First-principles data

r2SCAN meta-GGA predicts that MgPdBr6 (space group P-31c) has a formation energy from the elements of -0.8 eV atom⁻¹.
DFT-LDA gives LiYAu4 (space group F-43m) a formation energy from the elements of -0.6 eV atom⁻¹.
r2SCAN meta-GGA gives Ge2 Ni2 Tb1 (space group No. 139) a formation energy from the elements of -0.7 eV atom⁻¹.
r2SCAN meta-GGA gives O10 Th2 U1 Y2 (space group No. 166) a formation energy from the elements of -3.9 eV atom⁻¹.
r2SCAN+rVV10 predicts that Ge2 Hf2 Se1 Te1 (space group No. 99) has a formation energy from the elements of -0.9 eV atom⁻¹.
r2SCAN+rVV10 predicts that Cu1 Sb1 Sc2 Te2 (space group No. 10) has a formation energy from the elements of -1.0 eV atom⁻¹.
HSE06 hybrid DFT gives irarsite (IrAsS) (space group No. 198) a formation energy from the elements of -0.8 eV atom⁻¹.
r2SCAN meta-GGA gives HfSeS (space group P-3m1) a formation energy from the elements of -1.7 eV atom⁻¹.
vdW-DF-cx predicts that H1 O6 P1 Te1 Zn1 (space group No. 4) has a formation energy from the elements of -1.6 eV atom⁻¹.
r2SCAN+rVV10 predicts that Fe1 P1 Ta1 (space group No. 62) has a formation energy from the elements of -0.8 eV atom⁻¹.
r2SCAN meta-GGA predicts that O7 P2 Th1 (space group No. 4) has a formation energy from the elements of -3.0 eV atom⁻¹.
r2SCAN meta-GGA gives Cs1 Ge12 La5 Ni12 (space group No. 13) a formation energy from the elements of -0.6 eV atom⁻¹.
r2SCAN+rVV10 predicts that Ba2Nd2Zn2H (space group I-4) has a formation energy from the elements of -0.3 eV atom⁻¹.
r2SCAN meta-GGA predicts that F2 In1 O4 Sc1 Sr2 (space group No. 14) has a formation energy from the elements of -3.2 eV atom⁻¹.
r2SCAN meta-GGA gives Ca3 Cd1 Mg1 O5 (space group No. 1) a formation energy from the elements of -2.7 eV atom⁻¹.
r2SCAN meta-GGA gives Ir6ZnAl5 (space group Immm) a formation energy from the elements of -0.9 eV atom⁻¹.
r2SCAN meta-GGA gives Cu31 S16 (space group No. 1) a formation energy from the elements of -0.2 eV atom⁻¹.
r2SCAN meta-GGA gives Cu3 Hf1 (space group No. 194) a formation energy from the elements of -0.1 eV atom⁻¹.
r2SCAN meta-GGA gives Ba1 Ca1 F2 H4 Sr1 (space group No. 107) a formation energy from the elements of -1.8 eV atom⁻¹.
r2SCAN+rVV10 predicts that Ge2 S3 Te1 (space group No. 35) has a formation energy from the elements of -0.2 eV atom⁻¹.
r2SCAN meta-GGA gives Ag1 F6 Sn1 (space group No. 2) a formation energy from the elements of -2.2 eV atom⁻¹.
r2SCAN meta-GGA gives Al1 B3 C3 (space group No. 167) a formation energy from the elements of 0.0 eV atom⁻¹.
r2SCAN meta-GGA gives Hf3Al3C5 (space group P63/mmc) a formation energy from the elements of -0.7 eV atom⁻¹.
r2SCAN meta-GGA gives HgBe7Te8 (space group P-42m) a formation energy from the elements of -0.4 eV atom⁻¹.